First-principles data

## KLi2Sb (potassium lithium antimonide) [R3m]
DFT (PBEsol) results
formation enthalpy: -0.55 eV per atom

## AgZnSO4F [C2/c]
DFT (PBEsol) results
formation enthalpy: -1.35 eV per atom